DFT results

monoclinic RuCoNi$_2$Si$_8$ [P2/m], -4.5% biaxial strain in the (001) plane, other dimensions held by PBE → computed energy band gap 0.0 eV
rhombohedral CaCeRu$_2$O$_6$ [R32], at 2 GPa by r2SCAN → computed energy band gap 0.0 eV